In7P5As2 (I-4m2), +4.5% biaxial strain in the (100) plane | r2SCAN | energy relative to the unstrained structure 41.03 meV/atom | direction-averaged in-plane stress σ_ip (positive for tension) 5.252 GPa
Ta2WVSe8 (P3m1) | HSE06 (remark: doubtful: it includes the strain energy of another functional's geometry) | E_f -0.83 eV atom⁻¹
Cu3IrIn8 (Pm-3m) | LDA (remark: doubtful) | electronic DOS in a window of about ±0.4 eV centered on the Fermi energy 0.401 states/eV per atom
PtAuAg2 (R-3m) | AM05 (remark: doubtful: it includes the strain energy of another functional's geometry) | E_f -0.03 eV atom⁻¹
cubic manganese aluminum (Pm-3m), +2.4% biaxial (001) strain at constant perpendicular cell length | SevenNet-l3i5 (machine-learned potential) | energy relative to the unstrained structure 8.931 meV/atom | direction-averaged in-plane stress σ_ip (positive for tension) 4.283 GPa
tetragonal ScHfIn (P4/nmm) | r2SCAN | atomic volume 23.6 Å3/atom
rhombohedral TlScF6 (R-3) | SevenNet-0 (machine-learned potential) | G_H 24.24 GPa | Young's modulus (Voigt–Reuss–Hill average) 56.77 GPa | elastic stiffness constant C11 54.52 GPa | elastic stiffness constant C12 2.78 GPa | elastic stiffness constant C13 23.75 GPa | elastic stiffness constant C33 56.13 GPa
Mn4Pt5Ni (P4/mmm), at 1.5 GPa | r2SCAN | unit cell dimension a 2.891 Å | c-axis lattice parameter 17.39 Å | mass density 14.33 g/cc | nearest-neighbor distance averaged over all atoms 2.673 Å | mean Mn-site bond distance (CN = 12) 2.765 Å
Sc3Pd2GaSn3 (P-6) | PBEsol | E_f -0.76 eV atom⁻¹
Ba4YSbO8 (Cmmm) | TASK | directionally averaged hole effective mass (harmonic mean) 3.599 m_e
Ti8NiCu3 (P4/mmm) | HISS | electronic DOS in a window of about ±0.4 eV centered on the Fermi energy 0.414 states/eV per atom
CuAl2-type iron digermanide, strained +1.5% in shear between [110] and [001] | PBEsol | nearest-neighbor distance averaged over all atoms 2.484 Å | shortest center-to-vertex distance in the Ge coordination polyhedron 2.498 Å | longest Ge–neighbour distance in the first coordination sphere 3.107 Å
orthorhombic CeFeGe2 (Cmcm) | r2SCAN+rVV10 | E_f -0.40 eV atom⁻¹
orthorhombic Fe7Ni (Pmmm), ε_biax = -0.75% in the (001) plane | r2SCAN | magnetization M 2.47 μB per atom
Ti4Ni2Si3Ge (Amm2), on the lattice of Ti4Pd2Si3Ge | WC | electronic DOS in a window of about ±0.2 eV centered on the Fermi energy 0.582 states/eV per atom
HfTiAsSb (P63mc) | revTPSS | calculated energy gap 0.00 eV